First-principles data

Calculations on SnTi₄GeAs₂Te₄ (space group No. 121) (at 3 GPa) with r²SCAN+D3(BJ) yield a lattice constant a of 5.408 Å, a cell length c of 16.00 Å, a crystal density of 7.403 g/cm³, a nearest-neighbor distance averaged over all atoms of 2.759 Å, a d_min(Ti–first shell) of 2.709 Å and a distance from Ti to its farthest first-shell neighbor of 3.004 Å.
With hybrid DFT (HSE06), we obtain for CdPb₃S₂Se₂ (space group No. 160) (-4.5% uniaxial strain along [11-20]) a lattice constant a of 4.273 Å, a cell length c of 41.98 Å, a crystal density of 7.496 g/cm³, a nearest-neighbor distance averaged over all atoms of 2.832 Å, a d_min(Pb–first shell) of 2.787 Å and a distance from Pb to its farthest first-shell neighbor of 3.300 Å.
Calculations on Zn5S2Se2Te (space group I-4m2) with DFT (r2SCAN) yield a lattice constant a of 4.006 Å, a cell length c of 28.02 Å, a crystal density of 4.995 g/cm³ and a nearest-neighbor distance averaged over all atoms of 2.425 Å.
With hybrid DFT (HSE06), we obtain for InCu₂TlCl₆ (space group No. 148) (at 2 GPa) a lattice constant a of 6.807 Å, a cell length c of 19.28 Å, a crystal density of 4.243 g/cm³, a nearest-neighbor distance averaged over all atoms of 2.353 Å, a d_min(Tl–first shell) of 3.106 Å and a distance from Tl to its farthest first-shell neighbor of 3.106 Å.
With hybrid DFT (HSE06), we obtain for TaScO₄ (space group No. 119) a lattice constant a of 3.915 Å, a cell length c of 10.28 Å, a crystal density of 6.112 g/cm³ and a nearest-neighbor distance averaged over all atoms of 1.986 Å.
With DFT (PBEsol), we obtain for GeSi5 (space group Imm2) (+2% uniaxial strain along [001]) a lattice constant a of 3.847 Å, a lattice constant b of 11.53 Å, a cell length c of 5.572 Å, a crystal density of 2.863 g/cm³, a nearest-neighbor distance averaged over all atoms of 2.364 Å and a d_min(Ge–first shell) of 2.397 Å.
With DFT (r2SCAN), we obtain for zinc-blende GeC (space group No. 216) a lattice constant a of 4.571 Å, a crystal density of 5.888 g/cm³, a nearest-neighbor distance averaged over all atoms of 1.979 Å and an average distance from Ge to its 4 nearest neighbors of 1.979 Å.
With DFT (r2SCAN), we obtain for Cu₄PtNb (space group No. 216) a lattice constant a of 6.756 Å, a crystal density of 11.68 g/cm³ and a nearest-neighbor distance averaged over all atoms of 2.524 Å.
With DFT (r2SCAN), we obtain for GaBP2 (space group R3m) (+3% biaxial strain in the (0001) plane) a lattice constant a of 3.634 Å, a cell length c of 17.44 Å, a crystal density of 3.559 g/cm³, a nearest-neighbor distance averaged over all atoms of 2.097 Å, a d_min(B–first shell) of 1.959 Å and a distance from B to its farthest first-shell neighbor of 2.185 Å.
Calculations on RbICl₂ (space group No. 166) with hybrid DFT (HSE06) yield a lattice constant a of 6.275 Å, a cell length c of 12.43 Å, a crystal density of 3.330 g/cm³ and a nearest-neighbor distance averaged over all atoms of 2.818 Å.
With r²SCAN+D3(BJ), we obtain for Sn₂Hf₃S₅Se₅ (space group No. 156) a lattice constant a of 3.710 Å, a cell length c of 30.36 Å, a crystal density of 6.094 g/cm³ and a nearest-neighbor distance averaged over all atoms of 2.608 Å.
Calculations on GaAlBaPo₄ (space group No. 23) with hybrid DFT (HSE06) yield a lattice constant a of 6.893 Å, a lattice constant b of 8.774 Å, a cell length c of 8.836 Å, a crystal density of 6.649 g/cm³ and a nearest-neighbor distance averaged over all atoms of 2.869 Å.
With DFT (PBEsol), we obtain for InAuTe₄ (space group No. 12) a lattice constant a of 12.90 Å, a lattice constant b of 4.219 Å, a cell length c of 7.282 Å, a crystal density of 8.269 g/cm³, a nearest-neighbor distance averaged over all atoms of 2.819 Å and a conventional unit-cell parameter β of 123.6 deg.
Calculations on Ga₃InP₃Sb (space group No. 156) with DFT (r2SCAN) yield a lattice constant a of 4.045 Å, a cell length c of 13.37 Å, a crystal density of 4.722 g/cm³ and a nearest-neighbor distance averaged over all atoms of 2.428 Å.
With DFT (r2SCAN), we obtain for B3PAsSb (space group P3m1) (-2.25% biaxial strain in the (0001) plane) a lattice constant a of 3.364 Å, a cell length c of 8.504 Å, a crystal density of 5.181 g/cm³, a nearest-neighbor distance averaged over all atoms of 2.024 Å, a d_min(P–first shell) of 1.918 Å and a distance from P to its farthest first-shell neighbor of 2.040 Å.
Calculations on Sn2PtS4Se2 (space group C2/m) (-1% biaxial strain in the (100) plane) with r²SCAN+D3(BJ) yield a lattice constant a of 13.21 Å, a lattice constant b of 3.647 Å, a cell length c of 8.759 Å, a crystal density of 5.852 g/cm³, a nearest-neighbor distance averaged over all atoms of 2.483 Å and a d_min(S–first shell) of 2.389 Å.